the reaction CH3CH2OH* → CH2CH2OH* + H* on Ru(0001) precovered with 1.9 (Cp) per nm², 1.59 nm² cell by optB88-vdW//rev-vdW-DF2 (remark: the same calculation in rev-vdW-DF2 missed its lab check on clean surfaces' barriers; the clean surface's cell may differ in width) => change in apparent activation energy relative to the clean surface, both measured from the gas phase 0.28 eV